* SrBiI (space group P4/nmm): DFT-r2SCAN smallest principal value of ħω_p 0.37 eV, solar absorptivity of a planar surface 42 %, plasmonic figure of merit −ε′/ε″ at 633 nm 0.49, optical reflectivity at a wavelength of 633 nm 68 %, daylight transmittance at a film thickness of 10 nm 86 %, reflectivity difference ΔR between polarisations at λ = 633 nm 64 points
* YCBr (space group C2/m): r²SCAN+rVV10 smallest principal value of ħω_p 0.34 eV, solar absorptivity of a planar surface 54 %, plasmonic figure of merit −ε′/ε″ at 633 nm 0.00, optical reflectivity at a wavelength of 633 nm 35 %, daylight transmittance at a film thickness of 10 nm 93 %, reflectivity difference ΔR between polarisations at λ = 633 nm 82 points
* TiIrSn4 (space group P4/nbm), wavelength: 633, thickness: 10: DFT-PBEsol smallest principal value of ħω_p 2.76 eV, ratio of the second-largest to the largest principal plasma energy 1, optical reflectivity at a wavelength of 633 nm 52 %, plasmonic figure of merit −ε′/ε″ at 633 nm 0.00, CIELAB L* 79, colour coordinate a* -2
* BaTh3P4 (space group Pm-3m), wavelength: 633, thickness: 10: DFT-PBEsol smallest principal value of ħω_p 3.92 eV, optical reflectivity at a wavelength of 633 nm 31 %, plasmonic figure of merit −ε′/ε″ at 633 nm 0.00, CIELAB L* 64, colour coordinate a* -1, colour coordinate b* -2
* MgPd2In (space group Fm-3m), wavelength: 633, thickness: 10: DFT-PBEsol smallest principal value of ħω_p 7.83 eV, ratio of the second-largest to the largest principal plasma energy 1, optical reflectivity at a wavelength of 633 nm 71 %, plasmonic figure of merit −ε′/ε″ at 633 nm 1.62, CIELAB L* 77, colour coordinate a* 9
* NaSrSbI2 (space group P4/nmm): DFT-r2SCAN smallest principal value of ħω_p 0.01 eV, solar absorptivity of a planar surface 54 %, plasmonic figure of merit −ε′/ε″ at 1064 nm 2.83, optical reflectivity at a wavelength of 1064 nm 64 %, reflectivity difference ΔR between polarisations at λ = 1064 nm 71 points
* TlAg2S2 (space group I4/mmm): DFT-r2SCAN smallest principal value of ħω_p 2.64 eV, solar absorptivity of a planar surface 68 %, daylight transmittance at a film thickness of 200 nm 11 %
* Ba6Pd2Si (space group P-62m), wavelength: 633, thickness: 10: DFT-PBEsol smallest principal value of ħω_p 1.66 eV, optical reflectivity at a wavelength of 633 nm 52 %, plasmonic figure of merit −ε′/ε″ at 633 nm 0.08, CIELAB L* 75, colour coordinate a* 5, colour coordinate b* -1
* Sr4Au3 (space group I-43d): DFT-r2SCAN smallest principal value of ħω_p 3.01 eV, solar absorptivity of a planar surface 34 %, plasmonic figure of merit −ε′/ε″ at 633 nm 0.98, optical reflectivity at a wavelength of 633 nm 70 %, daylight transmittance at a film thickness of 10 nm 45 %, reflectivity difference ΔR between polarisations at λ = 633 nm 0 points
* NbTe (space group Fm-3m), wavelength: 633, thickness: 10: DFT-r2SCAN smallest principal value of ħω_p 6.74 eV, optical reflectivity at a wavelength of 633 nm 79 %, plasmonic figure of merit −ε′/ε″ at 633 nm 1.46, CIELAB L* 89, colour coordinate a* -3, colour coordinate b* 13
* Rh4AgIn24Sn4 (space group P4/m), wavelength: 633, thickness: 10: DFT-r2SCAN smallest principal value of ħω_p 2.23 eV, ratio of the second-largest to the largest principal plasma energy 1, optical reflectivity at a wavelength of 633 nm 69 %, plasmonic figure of merit −ε′/ε″ at 633 nm 0.46, CIELAB L* 86, colour coordinate a* 1
* Y2SbTe5 (space group Amm2), wavelength: 800, thickness: 10: DFT-PBEsol smallest principal value of ħω_p 1.04 eV, ratio of the second-largest to the largest principal plasma energy 0.95, optical reflectivity at a wavelength of 800 nm 62 %, plasmonic figure of merit −ε′/ε″ at 800 nm 0.79, CIELAB L* 72, colour coordinate a* 6
* CaPd4In3 (space group Im-3m), wavelength: 633, thickness: 10: DFT-PBE smallest principal value of ħω_p 6.64 eV, optical reflectivity at a wavelength of 633 nm 59 %, plasmonic figure of merit −ε′/ε″ at 633 nm 0.70, CIELAB L* 78, colour coordinate a* 0.00, colour coordinate b* 8
* BaIn3Sn (space group I4mm), wavelength: 250, thickness: 10: DFT-PBEsol smallest principal value of ħω_p 2.05 eV, ratio of the second-largest to the largest principal plasma energy 1, optical reflectivity at a wavelength of 250 nm 67 %, plasmonic figure of merit −ε′/ε″ at 250 nm 1.46, CIELAB L* 85, colour coordinate a* -1
* OsO2F (space group Imma): r²SCAN+rVV10 smallest principal value of ħω_p 0.48 eV, solar absorptivity of a planar surface 39 %, plasmonic figure of merit −ε′/ε″ at 633 nm 3.08, optical reflectivity at a wavelength of 633 nm 65 %, daylight transmittance at a film thickness of 10 nm 78 %, reflectivity difference ΔR between polarisations at λ = 633 nm 77 points
* ZrRuB3 (space group Cmcm), wavelength: 450, thickness: 10: DFT-PBEsol smallest principal value of ħω_p 3.03 eV, optical reflectivity at a wavelength of 450 nm 52 %, plasmonic figure of merit −ε′/ε″ at 450 nm 0.00, CIELAB L* 77, colour coordinate a* 0.00, colour coordinate b* 0.00
* NaAl6Ge (space group Cmcm), wavelength: 633, thickness: 10: r²SCAN+rVV10 smallest principal value of ħω_p 1.13 eV, optical reflectivity at a wavelength of 633 nm 71 %, plasmonic figure of merit −ε′/ε″ at 633 nm 0.46, CIELAB L* 88, colour coordinate a* 0.00, colour coordinate b* -6
* PdTe3Se2 (space group P-3m1), wavelength: 633, thickness: 10: DFT-r2SCAN smallest principal value of ħω_p 1.82 eV, ratio of the second-largest to the largest principal plasma energy 1, optical reflectivity at a wavelength of 633 nm 78 %, plasmonic figure of merit −ε′/ε″ at 633 nm 0.89, CIELAB L* 90, colour coordinate a* 0.00
* In2NbS2 (space group R3m), wavelength: 633, thickness: 10: DFT-r2SCAN smallest principal value of ħω_p 1.90 eV, transparency bandwidth above the lowest plasmon energy 0.00 eV, optical reflectivity at a wavelength of 633 nm 62 %, plasmonic figure of merit −ε′/ε″ at 633 nm 0.72, CIELAB L* 74, colour coordinate a* 11
* Li2BiSb (space group P4/mmm): DFT-r2SCAN smallest principal value of ħω_p 4.97 eV, solar absorptivity of a planar surface 21 %, plasmonic figure of merit −ε′/ε″ at 250 nm 0.33, optical reflectivity at a wavelength of 250 nm 44 %, daylight transmittance at a film thickness of 10 nm 62 %, reflectivity difference ΔR between polarisations at λ = 250 nm 12 points
* SrPd2Si2 (space group I4/mmm), wavelength: 800, thickness: 10: DFT-PBEsol smallest principal value of ħω_p 5.23 eV, ratio of the second-largest to the largest principal plasma energy 0.96, optical reflectivity at a wavelength of 800 nm 69 %, plasmonic figure of merit −ε′/ε″ at 800 nm 0.93, CIELAB L* 78, colour coordinate a* 0.00
* Ti2O2NI (space group P2_1/m): DFT-r2SCAN smallest principal value of ħω_p 0.09 eV, solar absorptivity of a planar surface 58 %, plasmonic figure of merit −ε′/ε″ at 633 nm 1.00, optical reflectivity at a wavelength of 633 nm 50 %, daylight transmittance at a film thickness of 10 nm 81 %
* Pb3Ti2Br4 (space group P-3m1): DFT-r2SCAN smallest principal value of ħω_p 0.26 eV, solar absorptivity of a planar surface 41 %, plasmonic figure of merit −ε′/ε″ at 633 nm 0.31, optical reflectivity at a wavelength of 633 nm 58 %, daylight transmittance at a film thickness of 10 nm 33 %
* Sr2CuZnSi2 (space group P-6m2), wavelength: 633, thickness: 10: DFT-r2SCAN smallest principal value of ħω_p 0.21 eV, transparency bandwidth above the lowest plasmon energy 0.00 eV, optical reflectivity at a wavelength of 633 nm 51 %, plasmonic figure of merit −ε′/ε″ at 633 nm 0.00, CIELAB L* 75, colour coordinate a* -8